First-principles data

crystal, space group, theory, highest polar longitudinal frequency [cm-1]
tetragonal ordered CdSe0.5S0.5, "P-4m2, tetragonal", r2SCAN and r2SCAN+rVV10, 284